B2GP-PLYP-D3(BJ)//ωB97X-D3(BJ) gives the gas-phase dissociative ionization e⁻ + Zr(NMe2)(OH)3 → Zr(OH)3 + NMe2⁺ (rearranged) + 2 e⁻ (remark: not checked against measurements) a thermochemical threshold E_th(0 K) of 9.47 eV.
PBE0-D3(BJ)//ωB97X-D3(BJ) gives the gas-phase dissociative ionization e⁻ + MnEt(CO)4 → MnEt(CO)3⁺ (rearranged) + CO + 2 e⁻ (remark: not checked against measurements; a ground state's spin is unsure) a thermochemical threshold E_th(0 K) of 8.81 eV.
ωB97M-V//ωB97X-D3(BJ) gives the gas-phase electron-impact dissociative ionization Mn(NH2)(CO)3 + e⁻ → CO⁺ + Mn(NH2)(CO)2 + 2e⁻ (remark: not checked against measurements; unsure, as CCSD(T) disagrees; a ground state's spin is unsure) a thermochemical threshold E_th(0 K) of 15.04 eV.
CCSD(T)//ωB97X-D3(BJ) predicts that the gas-phase dissociative ionization e⁻ + Hf(NH2)3(NMe2) → Hf(NH2)2(NMe2)⁺ + NH2 + 2 e⁻ (remark: not checked against measurements) has a thermochemical threshold E_th(0 K) of 10.18 eV.
B2GP-PLYP-D3(BJ)//ωB97X-D3(BJ) predicts that the gas-phase dissociative electron attachment e⁻ + Fe(C2Me2)(CO)4 → Fe(CO)4⁻ + MeC≡CMe (C2Me2: 2-butyne) (remark: not checked against measurements; the double hybrid and the other functionals disagree; spin-contaminated) has a thermochemical threshold E_th(0 K) of 0.39 eV.
r2SCAN-D4//ωB97X-D3(BJ) gives the gas-phase dissociative ionization e⁻ + W(CO)4(thf) → W(CO)3(thf) + CO⁺ + 2 e⁻ (thf: tetrahydrofuran) (remark: not checked against measurements) a thermochemical threshold E_th(0 K) of 15.93 eV.
ωB97M-V//ωB97X-D3(BJ) gives the gas-phase dissociative ionization e⁻ + Mg(EtCp)(OH) → Mg(EtCp)⁺ + OH + 2 e⁻ (remark: not checked against measurements) a thermochemical threshold E_th(0 K) of 11.01 eV.
ωB97M-V//ωB97X-D3(BJ) predicts that the gas-phase dissociative electron attachment e⁻ + Mg(OH)(acac) → Mg(acac)⁻ + OH (acac: acetylacetonato) (remark: not checked against measurements) has a thermochemical threshold E_th(0 K) of 4.32 eV.
ωB97M-V//ωB97X-D3(BJ) gives the gas-phase dissociative ionization e⁻ + B(iPr)3 → B(iPr)2⁺ + iPr + 2 e⁻ (remark: not checked against measurements) a thermochemical threshold E_th(0 K) of 9.72 eV.
PBE0-D3(BJ)//ωB97X-D3(BJ) predicts that the gas-phase ion-pair formation e⁻ + Nb(O)H(OiPr)2 → Nb(O)H(OiPr)⁻ + OiPr⁺ (rearranged) + e⁻ (remark: not checked against measurements; a ground state's spin is unsure) has a thermochemical threshold E_th(0 K) of 9.32 eV.
B2GP-PLYP-D3(BJ)//ωB97X-D3(BJ) gives the gas-phase ion-pair formation e⁻ + Co(CO)(NO)(PMe3) → Co(CO)(NO)⁻ + PMe3⁺ + e⁻ (remark: not checked against measurements) a thermochemical threshold E_th(0 K) of 8.13 eV.
CCSD(T)//ωB97X-D3(BJ) gives the gas-phase dissociative ionization e⁻ + SiCl(NMe2)2 → SiCl(NMe2)⁺ + NMe2 + 2 e⁻ (remark: not checked against measurements) a thermochemical threshold E_th(0 K) of 10.55 eV.